Computed values

1. ZrSrO₃ (Cmcm): GGA-PBEsol effective mass of electrons 0.60 mₑ